First-principles data

1. otherwise H-covered Si(111), band of the Si-Si stretch of SiH bonded to two Cl and Si (mixed with the symmetric Si-Cl stretch of Cl bonded to Si; motion of the slab's own bonds; one mode per cell) at the reacting site after the step SiH2Cl2(g) → SiHCl2* + H* (at two neighbouring top atoms (bare Si and bare Si)), 1.2 nm² cell: PBEsol (remark: not checked against measurements; the product may have lower forms; less sure, as it couples to atoms that were held) per-cell infrared absorption intensity for light polarized normal to the surface 2.0 km/mol